Q: What does rev-vdW-DF2 give for transfer of CH2CHCH from adsorbed Rh(CH2CHCH) to the Rh(111) surface, leaving a Rh adatom (remark: this method missed its lab check)?
A: The activation barrier from the adsorbed reactant is 0.57 eV.

Task: estimate the ωB97M-V//ωB97X-D3(BJ) result for the gas-phase dissociation RhMe(CO)2 → Rh(CO)2 + CH3 (remark: not checked against measurements).
Answer: bond dissociation energy at 0 K 2.28 eV

Task: estimate the r2SCAN on r2SCAN+rVV10 geometries result for a C atom (in CH3; bonded to 3 H, and to Si of the surface) of reacted HfCp2Me2 (split into C11H13Hf (on O) and CH3 (on Si)) on dried a-SiO2 with strained, exposed Si atoms and 1.4 free OH groups per nm² (adsorbed at a surface density of 0.69 × 10¹⁴ per cm²) (remark: one small patch, and a learned potential made the glass; the surface is metastable, as it has a lower form; other products may be lower).
Answer: Bader charge of C (ground state) -0.81 e, Bader charge of C (with the core hole, counting its charge) -1.44 e and adsorbate's gain of Bader electrons with the core hole (which overstates the charge transfer) 0.20

Q: What does HISS give for Fe replacing Al (Fe_Al) in α-alumina (spin magnetic moments of 5 and 4 μB in charge states 0 and -1, respectively) (remark: such values missed their lab check)?
A: The vertical emission energy if radiative (electron capture at charge 0) is 3.72 eV, the vertical photoionization energy (electron release from charge -1) is 6.13 eV, the vertical emission energy if radiative (hole capture at charge -1) is 3.32 eV and the vertical photoionization energy (hole release from charge 0) is 5.72 eV.